Computed values

compound	system	theory	remark	result
SiBr2I surface species on ScSi(010) with Sc and Si in the topmost layer (axis lengths c < a < b)	-	RPBE//rev-vdW-DF2	the same calculation in rev-vdW-DF2 missed its lab check; some starts fell apart, so it may be short-lived	formation energy relative to HBr(g), SiH4(g), HI(g) and H2(g) -3.82 eV
unsupported 8-cation-layer HfO2 (112) slab cleaved from the tetragonal P42/nmc phase	indexed on a 3.6 × 3.6 × 5.2 Å cell, with 1 × (O replaced by NH) on each face per 36 Å² cell	r²SCAN on r²SCAN+rVV10 geometries	not checked against measurements; the bare film is only metastable; it may have no barrier to the lower form; only metastable	reaction energy relative to the bare film per O replaced by NH, with NH3 consumed and H2O released (negative if favorable) 0.747 eV
reaction Ru(cymene)(chd)* + O* → Ru(cyclo[CH2CHCHCHCHCH])(cymene)* + OH* on Ru(0001) precovered with 7.5 O per nm²	1.59 nm² cell, chd: 1,3-cyclohexadiene, cymene: p-cymene	RPBE//rev-vdW-DF2	includes a transfer of charge that depends on the cell, and is probably overstated	activation barrier with respect to the separately adsorbed reactants 1.12 eV
decomposition of TiI4* to TiI3* + I* over aluminum-terminated Al3Ti(110) with preadsorbed hydrogen (17.1 atoms/nm²)	1.4 nm² cell	optB88-vdW//rev-vdW-DF2	the same calculation in rev-vdW-DF2 missed its lab check on clean surfaces' barriers; the search may have missed a lower arrangement of the layer	saddle-point energy with respect to the gaseous reactant -1.48 eV; transition-state energy relative to that on the clean surface, both referenced to the gas phase 0.85 eV
amorphous In-Ga-Zn oxide (In:Ga:Zn = 1:3:2)	Ga atom (bonded to 4 O; 2.43 Å from the defect) at an O vacancy holding two H (charge +2; as one H on metal and a hydroxyl; the missing O was bonded to 1 Ga and 3 Zn; nearest metals Zn at 1.8 Å, Zn at 1.9 Å, Ga at 2.2 Å, Zn at 2.9 Å and Ga at 3.3 Å)	LAK on r²SCAN geometries	such values missed their lab check; a learned potential made the glass	nuclear quadrupole coupling constant C_Q of ⁷¹Ga -12.5 MHz
amorphous In-Ga-Zn-O (In:Ga:Zn = 2:3:1)	Ga atom (bonded to 5 O; 3.55 Å from the defect) at an O vacancy (charge +2; the missing O was bonded to 1 In and 2 Ga; nearest metals Ga at 2.4 Å, In at 2.5 Å, Ga at 3.4 Å, In at 3.4 Å and Ga at 3.4 Å)	HSE06 on r²SCAN geometries	such values missed their lab check; a learned potential made the glass; includes a lasting rearrangement of the glass; the sign means little, as η is near 1	nuclear quadrupole coupling constant C_Q of ⁷¹Ga 13.1 MHz
the reaction MoOCl4* → MoOCl3* + Cl* on Si-terminated tetragonal MoSi2(112) precovered with 16.9 Si per nm²	1.24 nm² cell	RPBE//rev-vdW-DF2	the surface itself rearranges; the layer rearranges into a lower form than its reference; the layer has a lower arrangement that the search missed; the barrier may be too high, as the path starts above the reactants' lowest state; the saddle has no imaginary mode on a rigid slab; counts from the reactant's rearranged layer; the saddle is mainly another motion than the bond's breaking; the top lies below the separated reactants or products	activation energy from the adsorbed reactant -0.03 eV
zero-bias MIM junction of FE ZrO2(111) (Pca2_1) with Ru(0001) on both sides	6 cation planes thick, hcp Ru strained to fit the film, abrupt single-domain model, polarization counted from cubic fluorite, with 1 O added for each outermost cation at its top interface, polarized away from the top interface	r²SCAN+rVV10	not checked against measurements; includes any change in the interface's reconstruction	O insertion energy at the stoichiometric interface (μO from O2 at 0 K, no correction applied) -2.35 eV per O added